When Ti3W3Sb2 (R32) is calculated with DFT (LDA), the computed band gap is 0.0 eV.
We ran HSE06@PBE on orthorhombic Pb1 S1 Se1 Sn1 (Amm2) (uniaxial [100] strain of +1.6%, laterally clamped) and found that its computed band gap is 1.1 eV.